GFN1-xTB (tight binding) gives GeSi13 [Cm] (+1.6% uniaxial strain along [010], other dimensions held) a direction-averaged hole mass m$_{h}$ (harmonic mean) of 0.302 mₑ.
r²SCAN predicts that N$_{5}$O$_{2}$Ta$_{2}$Y$_{3}$ [No. 139] (at 5 GPa) (remark: doubtful) has a direction-averaged hole mass m$_{h}$ (harmonic mean) of 0.250 mₑ.
PBEsol predicts that CdMgO$_{4}$Zn$_{2}$ [No. 25] (remark: doubtful) has a direction-averaged hole mass m$_{h}$ (harmonic mean) of 0.530 mₑ.
LDA gives Br$_{2}$Cl$_{2}$In$_{2}$Pb [No. 12] (-1.2% biaxial strain in the (001) plane) a direction-averaged hole mass m$_{h}$ (harmonic mean) of 0.639 mₑ.
GLLB-SC predicts that Se$_{2}$Sr$_{2}$Te [No. 139] has a direction-averaged hole mass m$_{h}$ (harmonic mean) of 0.675 mₑ.
HSE06 gives rhombohedral CdO$_{3}$Sn (+2.4% uniaxial strain along [1-100]) (remark: doubtful) a direction-averaged hole mass m$_{h}$ (harmonic mean) of 2.413 mₑ.
HSE06 predicts that Li10SiP2Se12 [P42mc] (+0.5% uniaxial strain along [100]) (remark: doubtful) has a direction-averaged hole mass m$_{h}$ (harmonic mean) of 2.685 mₑ.
r²SCAN+SOC gives Au$_{3}$NaS$_{2}$Se$_{2}$Zr [No. 35] a direction-averaged hole mass m$_{h}$ (harmonic mean) of 0.585 mₑ.
r²SCAN gives C$_{2}$Mg [No. 12] a direction-averaged hole mass m$_{h}$ (harmonic mean) of 1.457 mₑ.
r²SCAN gives Be$_{2}$F$_{8}$Na$_{2}$Sr [No. 166] (remark: doubtful) a direction-averaged hole mass m$_{h}$ (harmonic mean) of 4.137 mₑ.
LDA gives BaC$_{2}$MgN$_{4}$ [No. 166] (remark: doubtful) a direction-averaged hole mass m$_{h}$ (harmonic mean) of 1.006 mₑ.
r²SCAN predicts that Li6UO6 [R-3m] (+1% biaxial strain in the (0001) plane) (remark: doubtful) has a direction-averaged hole mass m$_{h}$ (harmonic mean) of 2.523 mₑ.
r²SCAN gives GeHgSe$_{4}$Sr [No. 40] a direction-averaged hole mass m$_{h}$ (harmonic mean) of 0.625 mₑ.
GFN1-xTB (tight binding) predicts that pseudobrookite-type MgO$_{5}$Ti$_{2}$ (+1.6% biaxial strain in the (010) plane) has a direction-averaged hole mass m$_{h}$ (harmonic mean) of 0.809 mₑ, an E$_{strain}$ of 3.517 meV/atom and a direction-averaged in-plane stress σ$_{ip}$ (positive for tension) of 3.484 GPa.
AM05 gives defect chalcopyrite Ga$_{2}$HgSe$_{4}$ (+3% uniaxial strain along [001], other dimensions held) a direction-averaged hole mass m$_{h}$ (harmonic mean) of 0.254 mₑ.
HSE06+D3(BJ) predicts that C$_{23}$H$_{11}$F$_{5}$Te$_{2}$S$_{2}$ [No. 2] (remark: doubtful) has a direction-averaged hole mass m$_{h}$ (harmonic mean) of 3.239 mₑ.
r²SCAN+rVV10 gives BGaN$_{2}$ [No. 39] (remark: doubtful) a direction-averaged hole mass m$_{h}$ (harmonic mean) of 1.182 mₑ.
optB86b-vdW predicts that O$_{3}$PbSn [No. 99] (remark: doubtful) has a direction-averaged hole mass m$_{h}$ (harmonic mean) of 1.717 mₑ.
PBEsol predicts that Pb2Cd2S3Se [Pmm2] has a direction-averaged hole mass m$_{h}$ (harmonic mean) of 0.754 mₑ and a median energy of optical transitions of 4.283 eV.
PBEsol predicts that CsLaO$_{6}$Si$_{2}$ [No. 123] (remark: doubtful) has a direction-averaged hole mass m$_{h}$ (harmonic mean) of 0.902 mₑ.
r²SCAN predicts that Cs3AlF6 [I4/mmm] (remark: doubtful) has a direction-averaged hole mass m$_{h}$ (harmonic mean) of 3.954 mₑ.
PBEsol predicts that BeCl$_{6}$GeKNa [No. 146] (+1% biaxial strain in the (0001) plane) (remark: doubtful) has a direction-averaged hole mass m$_{h}$ (harmonic mean) of 4.072 mₑ.
mBJ predicts that zincblende CdS [No. 216] (+3% uniaxial strain along [110], other dimensions held) has a direction-averaged hole mass m$_{h}$ (harmonic mean) of 0.575 mₑ. As measured, unstrained CdS (wurtzite, zincblende) has a hole mass of 0.8 m_e (300 K).
rVV10 predicts that C$_{6}$H$_{6}$S$_{6}$ [No. 14] (+2.4% uniaxial strain along [010], other dimensions held) has a direction-averaged hole mass m$_{h}$ (harmonic mean) of 3.360 mₑ, an E$_{strain}$ of 0.572 meV/atom and a tension-positive uniaxial stress of 0.429 GPa.